Simulation summary

crystal & case & theory & remark & result \\
\hline
a-HfO$_2$ with a surface OH coverage of 6.7 per nm² & reaction Mo(PhEt)2 → Mo(PhEt)* + PhEt (Mo(PhEt)2 = bis(ethylbenzene)molybdenum), 1.19 nm² cell, gas at 10 Pa & transition-state theory on r2SCAN+rVV10 & not checked against measurements; one patch of a glass that a learned potential made; with estimated vibrations & k$_B$ T² d ln k$_{des}$/dT for the gaseous product at 250 °C 0.66 eV; log10 A (s⁻¹) for desorption of the gaseous product at 250 °C 15.0; log10(k$_{des}$/s⁻¹) of the gaseous product at 250 °C 8.7 \\
clean Cu(111) surface & reaction Ru(PhEt)(Et-chd) → Ru(PhEt)* + Et-chd* (Ru(PhEt)(Et-chd) = (1-ethyl-1,4-cyclohexadiene)(ethylbenzene)ruthenium) at a full inhibitor layer of acetylacetone (enol) (bound by Hacac → C5H7O2* + ½ H2; 2.7 per nm²), 1.48 nm² cell & optB88-vdW//r2SCAN+rVV10 & not checked against measurements; a spectator ligand has slipped on or left its metal; an unconfirmed saddle; the inhibitors move aside, over an unknown barrier & E$_{TS}$ − E(separated reactants) 1.61 eV; transition-state energy relative to the adsorbed state 2.57 eV; change in transition-state energy due to the inhibitor (inhibited − uninhibited, most favorable site on each) 1.79 eV \\
bare (100) face of TiN & reaction Si2Cl6 → SiCl3* + SiCl3* at a full inhibitor layer of butanethiol (bound by BuSH → C4H9S* + ½ H2; 5.6 per nm²), less one molecule per cell,, 1.78 nm² cell & r2SCAN+rVV10 & not checked against measurements; from a constrained structure, not a true saddle; the reference layer relaxed to a lower form & E$_{TS}$ − E(separated reactants) 3.06 eV; transition-state energy relative to the adsorbed state 3.49 eV; change in transition-state energy due to the inhibitor (inhibited − uninhibited, most favorable site on each) 5.54 eV \\
clean a-Al$_2$O$_3$ surface & reaction Ru(dmbd)(CO)3 → Ru(dmbd)(CO)2* + CO (Ru(dmbd)(CO)3 = tricarbonyl(2,3-dimethylbutadiene)ruthenium), 1.11 nm² cell, gas at 10 Pa & transition-state theory on r2SCAN+rVV10 & one patch of a glass that a learned potential made & k$_B$ T² d ln k$_{des}$/dT for the gaseous product at 250 °C 0.28 eV; log10 A (s⁻¹) for desorption of the gaseous product at 250 °C 15.6; log10(k$_{des}$/s⁻¹) of the gaseous product at 250 °C 12.9 \\